## orthorhombic SrMg2Au in Cmcm, #63
r²SCAN results
phonon-limited resistivity at 300 K: 18.0 μΩ cm

## tetragonal ordered Cd0.5Zn0.5S in I-42d, #122, T/K = 300
r²SCAN results
frequency below which heat is carried in 100 nm grains (50%): 50 cm-1
frequency below which heat is carried in 100 nm grains (90%): 121 cm-1